DFT results

## isolated system of one neutral mercury atom and one neutral lead atom, lowest electronic state found, spin-unrestricted
scalar-relativistic PBE0 results
remark: unlike r2SCAN's
net number of unpaired spins (0.6 Å apart): 4

## non-crystalline In–Ga–Zn oxide with [In]:[Ga]:[Zn] = 1:3:2, O atom (neighbours Ga at 1.91 Å (which has 5 O), Zn at 1.94 Å (4 O), In at 2.02 Å (5 O)), defect-free, quenched sample 1, 1 eV broadening, energy scale calibrated to ZnO's measured peak
LAK with a full core hole on r2SCAN geometries results
remark: such values missed their lab check; a learned potential made the glass
onset of the O K-edge absorption (where the cross-section reaches 0.25 Mb): 531.12 eV
centroid of the O K-edge absorption (over 528 to 548 eV): 538.74 eV
peak energy of the O K-edge absorption (1st of 2 peaks): 534.7 eV
peak energy of the O K-edge absorption (2nd of 2 peaks): 539.4 eV

## one nitrogen atom per cell adsorbed on CsCl-type OsAl(110), 102 Å² surface cell
PBEsol + Boltzmann transport results
remark: the same calculation in r2SCAN missed its lab check on pure metals; the bare face reconstructs in this cell
diffuseness 1 - p of electron scattering (share of drift momentum lost, 0 if specular): 0.709
added resistivity times thickness per surface of a thick film (averaged over current directions): 7.70 μΩ cm nm
added resistivity times thickness per surface of a thick film (current along [001]): 3.77 μΩ cm nm
added resistivity times thickness per surface of a thick film (current along [1-10]): 11.66 μΩ cm nm
diffuse-scattering cross-section per defect: 13.4 Å²
rise in resistivity times thickness over the clean surface's, scaled to one defect per nm²: 1.45 μΩ cm nm

## AlMe3 adsorbed on GaN(0001), with OH on three in four of the top Ga atoms and H2O on the rest, coverage 0.95 per nm², intact
RPBE-D3//r2SCAN+rVV10 results
remark: not checked against measurements; the slab has an unscreened polarization field; the surface is metastable, as it has a lower form; at best metastable, as a reacted form is lower in r2SCAN+rVV10
adsorption energy (against half a free Al2Me6 molecule): -0.55 eV

## In interstitial in amorphous SiBCN with an H content of 8%, charge +1, mean over cells' lowest sites
r2SCAN results
remark: the glass is a bond-switching model; the guest binds to a flaw of the glass in some cells
Bader charge of In: 0.74 e
net spin moment: 0 μB

## sinoite (Si$_{2}$N$_{2}$O), iron incorporated on the silicon sublattice (FeSi), charge +1, spin 3/2, about C1 symmetry, nucleus: Si with 1 O at 1.61 Å and 3 N at 1.71 to 1.76 Å, 2.99 Å from the atom with the most spin
PBEsol on HSE06 geometries results
remark: the ground state is unsure; the isotropic part lacks core polarization
isotropic ²⁹Si hyperfine coupling a: -4.54 MHz
axial ²⁹Si hyperfine coupling b (A∥ = a + 2b): -0.87 MHz

## amorphous hydrogenated silicon carbonitride (a-SiCN:H) containing 21 at.% hydrogen (Si$_{46}$N$_{32}$C$_{26}$H$_{28}$ model), reaction Si-H + NH3 → Si-NH2 + H2 of one molecule with one Si-H bond, lowest found in a search over such bonds
r2SCAN on r2SCAN+rVV10 geometries results
remark: barely checked against measurements; the glass is a bond-switching model; this glass's gap and easiest reactions may be those of defects; probably about 0.2 eV too low, to judge by coupled cluster on molecules
transition-state energy (relative to the free gas and the empty glass): 0.77 eV

## Si in place of one Rh atom 4.5 Å below the stepped Rh(211) surface
RPBE on rescaled rev-vdW-DF2 geometries results
remark: the same calculation in rev-vdW-DF2 missed its lab check on pure metals
substitution energy (Si taken from solid Si, Rh returned to solid Rh): -1.13 eV

## CH$_{3}$C(CH)C(CH$_{2}$)CH$_{3}$* + O* → CH$_{3}$C(C)C(CH$_{2}$)CH$_{3}$* + OH* on Ru(0001)
harmonic transition-state theory on RPBE//rev-vdW-DF2 results
log10 of the forward rate constant in s⁻¹ (200 °C, per site at unit coverages): -0.7
log10 of the forward rate constant in s⁻¹ (300 °C, per site at unit coverages): 1.8
log10 of the forward rate constant in s⁻¹ (400 °C, per site at unit coverages): 3.5
log10 of the backward rate constant in s⁻¹ (300 °C, per site at unit coverages): 4.3

## a-Al$_{2}$O$_{3}$ (7.2 F/nm²), surface Al atom (bonded to 4 O; 2.9 Å below the surface's top heavy atom; one of 2 alike)
HSE06 ΔSCF on r2SCAN+rVV10 geometries results
remark: its lab check passed, but had no case like this; one small patch, and a learned potential made the glass; the surface is metastable, as it has a lower form; its calibration, in a metal, may not carry over
core-level Al 2p3/2 binding energy (from the vacuum level, calibrated to one measured line): 80.52 eV

## clean TiN(100) vs. a-HfO$_{2}$ with 6.7 OH/nm², initial uptake of ZrCl4 with no inhibitor, precursor at 10 Pa
transition-state theory on optB88-vdW//r2SCAN+rVV10 (no better than guessing on published processes) results
remark: r2SCAN+rVV10 missed its lab check on sticking probabilities; first steps on ideal surfaces, not a film's selectivity; one patch of a glass that a learned potential made; this approach missed its lab check on selectivity; uptake on HfO2 may be too high; uptake on TiN(100) may be too high
log10 of the uptake rate on TiN(100) over that on HfO2 (150 °C): 0.0
log10 of the uptake rate on TiN(100) over that on HfO2 (250 °C): 0.0
log10 of the uptake rate on TiN(100) over that on HfO2 (350 °C): 0.0

## the reaction Ru(acac)2(CO)2(g) + SiH3N(CH3)2(g) → RuSi(s) + 4/5 CH2CCCCH2(g) + CH3NCH2(g) + 2 CH3CHO(g) + 4 CO(g) + 17/5 H2(g), acac: acetylacetonate
ωB97M-V with measured sublimation enthalpies and rev-vdW-DF2's formation energy of the solid results
remark: this method missed its lab check
reaction enthalpy at 298 K: 6.96 eV

## gaseous GaMe(PH3)⁺, doublet, cation of: methyl(phosphine)gallium
ωB97X-D3(BJ) results
Ga-C distance: 1.974 Å
Ga-P distance: 2.538 Å
C-Ga-P angle: 112 degrees

## beta-Ga2O3 (space group C2/m), interstitial O, charge -2
r2SCAN results
remark: such values missed their lab check, which had only other elements
initial-state Ga 2p binding-energy shift from the perfect crystal (one atom 2.0 Å from the defect's centre): -0.75 eV
initial-state Ga 2p binding-energy shift from the perfect crystal (mean over 2 atoms 2.1 Å from the defect's centre, the lower in value of 2 sorts there): -1.02 eV
initial-state Ga 2p binding-energy shift from the perfect crystal (one atom 2.1 Å from the defect's centre, the higher in value of 2 sorts there): -0.69 eV
initial-state Ga 2p binding-energy shift from the perfect crystal (mean over 2 atoms 3.0 Å from the defect's centre): -0.47 eV

## hydroxylated anatase TiO2(001), with 4.7 terminal OH per nm², Ti atom (in C6H15O3Ti; bonded to 3 O, and to 2 O of the surface) of the adsorbed product of the step O-Ti(OiPr)3* + H2O → O-Ti(OH)(OiPr)2* + iPrOH (earlier: Ti(OiPr)4 binds at O-H and loses OiPr as iPrOH), coverage 0.78 per nm²
PBEsol ΔSCF on r2SCAN+rVV10 geometries results
remark: not checked against measurements; the real surface's full reconstruction is left out; the product may have lower forms; less sure for a transition metal in a compound
core-level Ti 2p3/2 binding-energy shift (relative to Ti bonded to 4 O in gaseous Ti(OiPr)4): 0.66 eV

## Mo/o-HfO$_{2}$/Mo stack in short circuit ((001)-oriented Pca2_1 film, (110)-oriented metal), 6 cation planes thick, bcc Mo strained to fit the film, abrupt single-domain model, polarization counted from cubic fluorite
TASK on r2SCAN+rVV10 geometries results
remark: the same calculation in HSE06 missed its lab check; the film is so thin that its interfaces distort its middle
electron barrier (interface that the polarization points away from): 2.45 eV
electron barrier (interface that the polarization points toward): 2.67 eV
hole barrier (interface that the polarization points away from): 3.44 eV
hole barrier (interface that the polarization points toward): 3.22 eV

## hydroxyl-covered monoclinic HfO$_{2}$(-111) with OH densities of 2.3 nm⁻² (terminal) and 2.3 nm⁻² (bridging), surface Hf atom (bonded to 6 O, and to N of the adsorbate; 1.7 Å below the adsorbate-free surface's top heavy atom; one of 2 alike) beside the adsorbed product of the step O-H* + Hf(NEt2)4 → O-Hf(NEt2)3* + HNEt2, coverage 0.76 per nm²
r2SCAN+rVV10 results
remark: the product may have lower forms
shortest bond length Hf-O: 2.10 Å
longest bond length Hf-O: 2.29 Å
bond length Hf-N (to the adsorbate): 2.41 Å

## the aqueous cleavage of the Hf-O bond of Hf(OH)3-OY(OH)2(H2O) (a cluster model of doped or mixed HfO2) by F⁻, 3 further explicit waters, etchant at 1 mol/L, a path on which the metal first binds the new group
ωB97M-V/C-PCM//B3LYP-D4 results
remark: this method missed its lab check; the metal has fewer neighbors than in many solids, so may react far more easily than its film; the metal may hold too few waters; ωB97M-V's barriers on metals are below measured ones; forms with a further bridge, which can be much lower, were left out
Gibbs energy barrier at 25 °C (largest rise from the reactants or any minimum reached first): 65.6 kJ/mol
log10 of the Eyring rate per bond in s⁻¹ (25 °C, 1 mol/L of etchant): 1.3

## vacancy-compensated Al-doped HfO$_{2}$ (monoclinic, P21/c) with 6.25% Al on cation sites and 1.56% vacancies on O sites, clamped to the polar phase's (001) plane at -1% biaxial strain, in its own lowest orientation, one quasi-random Hf30Al2O63 cell
HSE06 on r2SCAN+rVV10 geometries results
remark: not checked against measurements
energy relative to the polar Pca21 film: -51.1 meV per formula unit

## the gas-phase reaction Ti(NMe2)3(OiPr) → Ti(NMe2)3(OH) + propene
PBE0-D3(BJ) results
magnitude of the transition state's imaginary frequency: 1840 cm-1
C-H distance in the transition state (breaking bond): 1.320 Å
O-C distance in the transition state (breaking bond): 2.008 Å
O-H distance in the transition state (forming bond): 1.332 Å

## gas-phase dissociative electron attachment e⁻ + Se(tBu)Cl → SeCl⁻ + tBu
CCSD(T)//ωB97X-D3(BJ) results
remark: not checked against measurements
thermochemical threshold energy at 0 K: 0.18 eV

## reaction Zr(N(CH3)2)2* → Zr(N(CH3)2)* + N(CH3)2* on Si-terminated ZrSi2(021) (axes c < a < b)
optB88-vdW//rev-vdW-DF2 results
remark: this method puts whole depositions too far uphill
reaction energy (each species adsorbed separately): -0.41 eV

## dissociation of adsorbed Al(CH$_{3}$CH(CH$_{2}$)CH$_{3}$)(Me-amd) into Al(CH$_{3}$CH(CH$_{2}$)CH$_{3}$)* and Me-amd* on Al/Ni-terminated NiAl(110), Me-amd: N,N'-dimethylacetamidinate
optB88-vdW//rev-vdW-DF2 results
remark: this method puts whole depositions too far uphill
reaction energy (each species adsorbed separately): 0.53 eV

## slab model of the orthorhombic Pca21 Hf$_{0.5}$Zr$_{0.5}$O$_{2}$ (010) surface (free-standing, 4 cation layers), polar axis c, Hf and Zr in alternate planes, with 2 H2O taken up on each face per 27 Å² cell
HSE06 on r2SCAN+rVV10 geometries results
remark: this method missed its lab check; sensitive to the arrangement of H; the k-mesh can miss a band edge
ionisation energy (from the bulk band edge, mean of both faces): 7.79 eV